Calculated properties

PET-MAD-S 1.6 (machine-learned potential) predicts that Sr₄As₃PF₄ (Cm) has a polycrystalline shear wave velocity of 2.229 km/s and an elastic Debye temperature θ_D of 271.6 K. MACE-MPA-0 (machine-learned potential) gives Ni₆PdAgLa₄As₈ (I4̄2m) a polycrystalline shear wave velocity of 2.260 km/s and an elastic Debye temperature θ_D of 287.0 K.